First-principles data

Q: What does r2SCAN give for yttrium copper telluride (Y4CuTe3) in Cmmm?
A: The density is 5.91 g/cm³, the E_hull (compound itself excluded from the hull) is 50 meV atom⁻¹, the cohesion energy is 4.61 eV atom⁻¹ and the density of states at the Fermi level is 0.73 per eV per atom.

Task: estimate the r2SCAN result for intermetallic CaAuIn2 in Cmcm.
Answer: G 35 GPa and elastic modulus (E) 88 GPa

Q: What does the Boltzmann equation for a metal (on r²SCAN's electron-phonon coupling, with PBEsol's spin-orbit correction) give for intermetallic Ti3Ir2In3 in P-62m?
A: The electron mean free path λ at 300 K (r2SCAN, with any SOC correction) is 7.2 nm, the intrinsic (phonon-limited) resistivity ρ at 300 K is 61.76 micro-ohm cm, the r2SCAN square-wire resistivity ρ (w = 8 nm, T = 300 K, any SOC correction included) is 55.2 micro-ohm cm, the Drude relaxation time at 300 K (r2SCAN, with any spin-orbit correction) is 19.1 fs, the resistivity anisotropy ρ_max/ρ_min (r2SCAN, with any spin-orbit correction) is 2.39 and the lowest principal value of ρe-ph at 300 K from r2SCAN with any correction for spin-orbit interaction is 37.78 micro-ohm cm.

Q: What does r2SCAN give for K2NiF4-type Ba2RuO4 in I4/mmm (remark: the magnetic order is undecided)?
A: The magnetization M is 0.3 Bohr magnetons per atom.

Q: What does r2SCAN give for NpSb (neptunium antimonide) in P4/mmm?
A: The density is 10.62 g/cm³, the E_hull (compound itself excluded from the hull) is 193 meV atom⁻¹, the cohesion energy is 4.24 eV atom⁻¹ and the density of states at the Fermi level is 0.69 per eV per atom.

Q: What does Boltzmann equation in the hybrid HSE06, with O's mass set to 32.3 give for barium tin oxide (BaSn2O5) in Pbam (temperature: 300, mass of: O, mass: 32.3)?
A: The off-diagonal share of the phonon thermal conductivity at 300 K in an HSE06 BTE calculation with the mass of one atomic species changed is 6.97 %, the Γ_4ph/Γ_total of heat-carrying modes (300 K, BTE, HSE06, modified mass for one element) is 3.7 %, the 50% heat accumulation mean free path Λ50 at 300 K from the Boltzmann transport equation (HSE06, mass substitution on one element) is 55.4 nm, the a-axis phonon thermal conductivity κph at T = 300 K from HSE06 Boltzmann transport with one element's mass artificially changed is 4.52 W/(m K), the lattice thermal conductivity along the b axis at 300 K from the Boltzmann transport equation in HSE06 with the atomic mass of one element changed is 6.75 W/(m K) and the lattice thermal conductivity along the c axis at 300 K (BTE, HSE06) with the atomic mass of one element altered is 6.48 W/(m K).

Task: estimate the DD-RSH-CAM with spin-orbit coupling result for inverse spinel magnesium indium sulfide in Imma.
Answer: theoretical band gap 2.5 eV

Q: What does r²SCAN+rVV10, from the optical spectrum give for MgSn2Sb2 in Cmc21?
A: The free-carrier plasma energy is 2.89 eV.

Task: estimate the r2SCAN result for TiMnSn4 in P6222.
Answer: plasma frequency anisotropy ωp,mid/ωp,max along the principal axes 1, solar absorptance of a flat surface 37 %, daylight transmittance at a film thickness of 200 nm 0.00 %, localised surface plasmon Q factor (−ε1/ε2) for 555 nm light 0.07, reflectivity at 555 nm 55 % and reflectivity difference ΔR between polarisations at λ = 555 nm 4 points

Q: What does r2SCAN give for SrCaFeO3Cl in P4/nmm?
A: The ΔEf is -2.6 eV atom⁻¹.

Task: estimate the r²SCAN+rVV10 result for zinc-blende cadmium selenide in F-43m (temperature: 600, phases: crystal).
Answer: AIMD crystal volume at 600 K 28.62 A^3/atom

Q: What does r2SCAN give for FeSi-type PtGa?
A: The theoretical band gap is 0.0 eV.
Experiment gives it a band gap of 0 eV (B20, a metal, no gap).

Task: estimate the HSE06 result for ordered ZnTe0.5S0.5 in P-4m2.
Answer: average volume per atom 24 A^3/atom

Q: What does G0W0@r²SCAN give for intermetallic Sc2TaCo3 in Cmmm?
A: The inelastic lifetime τ of 2 eV electrons in the G0W0 approximation is 8.5 fs, the λ_IMFP of electrons at an energy of 2 eV (G0W0) is 1.9 nm, the λ_IMFP of electrons at an energy of 5 eV (G0W0) is 0.6 nm, the hot-hole lifetime at 2 eV (G0W0) is 9.9 fs and the hole λ_inel (2 eV, G₀W₀) is 1.4 nm.

Q: What does HSE06 give for potassium tin oxide (KSnO2) in P21/c?
A: The theoretical band gap is 3.4 eV.

Task: estimate the r2SCAN result for GdZn3N3 in P63/mmc.
Answer: G 86 GPa and elastic modulus (E) 217 GPa

Q: What does r2SCAN give for Cu3Se2S in Cmcm?
A: The G is 24 GPa and the elastic modulus (E) is 64 GPa.

Q: What does r2SCAN give for intermetallic La4Ga2Sn5 in P2/m?
A: The magnetization M is 0.0 Bohr magnetons per atom.

Q: What does r2SCAN give for intermetallic Sr8Ni(110) surface in Fm-3m?
A: The surface energy γ is 0.4 J m⁻².

Q: What does PBEsol give for Ba3Pd2Au3 in Cmcm?
A: The G is 16 GPa and the elastic modulus (E) is 44 GPa.

Q: What does r²SCAN, for the best-conducting or the mean polarisation give for scandium bismuth oxide (Sc4Bi2O) in I4/mmm (remark: above a zero of ε1 at 0.53 eV that is too damped to count)?
A: The lowest plasmon energy (best-conducting or mean polarization) is 15.35 eV.

Task: estimate the r²SCAN+rVV10 result for ordered Mg0.5Zn0.5Te(112) surface in P-4m2.
Answer: surface energy γ 0.4 J m⁻²

Task: estimate the r²SCAN+rVV10 result for Ba2PdZn in Amm2.
Answer: magnetization M 0.0 Bohr magnetons per atom

Task: estimate the r²SCAN+rVV10 result for Rh2GeAs in Pmc21.
Answer: magnetization M 0.0 Bohr magnetons per atom

Q: What does BSE on r²SCAN give for BaC4O4 (barium squarate) in I4/mcm?
A: The linear dichroism at the C 1s absorption edge is 8.60 Mb and the Bethe-Salpeter exciton binding energy Eb of the first C 1s absorption peak is 4.3 eV.

Task: estimate the r²SCAN+rVV10 result for Cd2SiS4 in I-4.
Answer: ΔEf -0.8 eV atom⁻¹

Q: What does HSE06, with r²SCAN's spin-orbit correction give for Sr2LaSbO6 in P21/c?
A: The theoretical energy gap of the photodiode's absorbing layer is 5.59 eV.

Q: What does r2SCAN give for intermetallic Hf2Pd in I4/mcm?
A: The K0 is 145 GPa.

Q: What does HSE06 give for cesium beryllium bromide (CsBeBr3) in R3m?
A: The theoretical Eg^dir is 5.79 eV and the theoretical Eg (with SOC) is 5.29 eV.

Task: estimate the r2SCAN result for antifluorite lithium sulfide in Fm-3m.
Answer: TD-DFT optical penetration depth δp at λ = 30.4 nm 627.8 nm, TD-DFT optical penetration depth δp at λ = 58.4 nm 25.6 nm, TD-DFT reflectivity R at λ = 30.4 nm 0.09 % and TD-DFT reflectivity R at λ = 58.4 nm 5.1 %

Task: estimate the r2SCAN result for scandium indium telluride (ScInTe2) in R-3m.
Answer: average volume per atom 31 A^3/atom

Task: estimate the HSEsol result for Ag2BeSiTe4 in I-4.
Answer: theoretical band gap 1.7 eV